## dissociation of adsorbed CH3N into adsorbed CH2N and H on Ru(10-15)
rev-vdW-DF2 results
remark: not checked against measurements
energy change of the surface reaction, each species adsorbed on its own: -0.24 eV

## bare amorphous InGaZnO4, Cl atom (bonded to Zr) of intact adsorbed ZrCl4, coverage 0.86 per nm²
r2SCAN on r2SCAN+rVV10 geometries results
remark: one small patch, and a learned potential made the glass
Cl Bader charge (ground state): -0.59 e
atoms-in-molecules (AIM) charge on Cl with the core vacancy present and its charge counted: 0.10 e
number of electrons gained by the adsorbate on core-hole formation from Bader analysis, which overestimates the charge transfer: 0.26